We ran rigid-ion Morse (force field) on ilmenite-type TiZnO3 and found that its mean atomic volume is 10.4 A^3/atom.

We ran PBEsol on a (0 1 0)-oriented AlGa3As3Sb surface (Cm) (6.1 Å film) and found that its mean nearest-neighbour (NN) spacing is 2.480 Å, its geometric slab thickness excluding atomic radii is 4.858 Å and its separation of the closest pair of atoms is 2.437 Å.

When a sheet of tetragonal FeTe (P4/nmm) (2 layers) is calculated with PBE+D3(BJ), the electronic density of states near the Fermi level (within about 0.2 eV) is 0.588 states/eV per atom, the spin polarization near the Fermi level is 14.72 % and the maximum local spin moment is 2.011 μB.

We ran PBE+D3(BJ) on a sheet of In2SeS (P6_3mc) (3 layers) and found that its cleaving energy is 0.30 J m⁻².

We ran PBE on a (101) film of TiO2 (about 10 Å thick, with S for the outermost O) and found that its VBM depth below vacuum is 7.21 eV.

When neutral V_Mg in MgH2MoO5 (P-1) (36-atom cell, from the pure elements) is calculated with PBE, the ΔE_f is 8.22 eV.

When a (10-10) film of CuSn (about 11 Å thick, with Al for the outermost Sn) is calculated with PBEsol, the mean nearest-neighbour (NN) spacing is 2.521 Å, the thickness t measured between outermost atomic centres is 8.081 Å and the nearest-neighbour separation between a substitutional atom and the host film is 2.449 Å.

We ran r2SCAN on a sheet of ZnMnCl4 and found that its total magnetic moment per atom is 0.83 μ_B/atom.